First-principles data

Task: estimate the PBEsol on HSE06 geometries result for an N vacancy (charge +1; 6.0 Å into the GaN from the interface at the N face (000-1) of GaN; nearest its centre are Ga at 1.9 Å, Ga at 2.0 Å and Ga at 2.0 Å) in a stack of Si3N4 on the polar faces of GaN (remark: atoms' shifts narrowly missed their lab check; one small model of the interface).
Answer: defect-induced initial-state Ga 2p core-level shift for one atom 1.9 Å from the defect center 0.95 eV, defect-induced initial-state Ga 2p binding-energy shift averaged over 3 atoms 2.0 Å from the defect center 0.97 eV, defect-induced N 1s BE shift without final-state effects (mean of 3 atoms 3.1 Å from the defect center, lower signed value of the 2 site types there) 0.48 eV, defect-induced N 1s XPS binding energy shift in the initial-state approximation, averaged over the 3 atoms forming the higher-valued of 2 sets located 3.1 Å from the center of the defect 0.54 eV, defect-induced initial-state Ga 2p core-level shift for one atom 3.2 Å from the defect center 0.37 eV and defect-induced initial-state N 1s binding-energy shift averaged over 6 atoms 3.2 Å from the defect center 0.48 eV

Task: estimate the PBEsol on HSE06 geometries result for an O vacancy (charge +2; 2.4 Å into the amorphous InGaZnO4 from the interface; nearest its centre are O at 2.1 Å, In at 2.2 Å and O at 2.4 Å) in a stack of amorphous HfO2 on an amorphous InGaZnO4 substrate (remark: atoms' shifts narrowly missed their lab check; one small model of the interface; includes a wider rearrangement of the stack; atoms move off their sites).
Answer: defect-induced initial-state Ga 2p core-level shift for one atom 3.4 Å from the defect center 0.48 eV, initial-state ΔBE(O 1s) due to the defect (single atom, lower ΔBE of 2 site types 3.5 Å from defect center) -0.31 eV, defect-induced initial-state O 1s binding-energy shift for one atom 3.5 Å from the defect center (higher-valued of 2 site types at that distance) -0.20 eV, defect-induced initial-state Ga 2p core-level shift for one atom 3.5 Å from the defect center 0.23 eV, defect-induced initial-state In 3d core-level shift for one atom 3.6 Å from the defect center -0.08 eV and defect-induced initial-state Zn 2p core-level shift for one atom 3.6 Å from the defect center 0.46 eV